Computed values

According to RPBE//rev-vdW-DF2, the dissociation of adsorbed RhCl(PF3)2 into adsorbed Rh(PF3)2 and Cl on Cl-precovered Rh(211) (5.6 Cl atoms per nm²) (simulation cell of 1.78 nm² in the surface plane) (remark: the saddle has no imaginary mode on a rigid slab) has an apparent activation barrier, referenced to the gas-phase reactant of -0.14 eV.